First-principles data

With DFT-r2SCAN, we obtain for the complex formed by a substitutional germanium atom and a substitutional bismuth atom in elemental silicon (charge state +1) (remark: such values missed their lab check; one k-point can split like atoms by about 0.3 eV; the frozen core may make Si's shifts 10 to 20% too large) an initial-state Si 2p BE shift vs. the perfect crystal (avg. of 3 atoms, 3.0 Å from defect center) of 0.37 eV, an initial-state Si 2p BE shift vs. the perfect crystal (avg. of 3 atoms, 3.3 Å from defect center) of 0.58 eV, an initial-state Si 2p BE shift vs. the perfect crystal (avg. of 5 atoms, 4.0 Å from defect center) of 0.29 eV, an initial-state Si 2p BE shift vs. the perfect crystal (avg. of 2 atoms, 4.1 Å from defect center) of 0.31 eV and an initial-state Si 2p BE shift vs. the perfect crystal (avg. of 3 atoms, 4.8 Å from defect center) of 0.20 eV.